DFT results

N on O's site next to Sn on Hf's site in monoclinic HfO2 in P21/c (charge 0, spin 1/2, on the O site with 3 Hf at a mean 2.08 Å, about C1 symmetry, nucleus: O with 3 Hf at 2.04 to 2.15 Å, 2.75 Å from the atom with the most spin) was studied in HSE (remark: this charge is never the stable one), where its net p spin on the atom (in its PAW sphere) equals 0.030 electrons.

Within HSE, La on Zr's site next to Ta on Hf's site in HfZrO4 in Pc (polar orthorhombic phase, Hf and Zr in alternate (001) planes, charge -1, spin 1/2, about C1 symmetry, nucleus: O with 1 Ta at 2.05 Å, 1 Zr at 2.15 Å and 1 Hf at 2.17 Å, 2.05 Å from the atom with the most spin) is found to have a net p spin on the atom (in its PAW sphere) of 0.004 electrons.